tetragonal hafnium(IV) oxide, (100) surface plane, 5.4 Å thin film by PBEsol -> IP 4.9 eV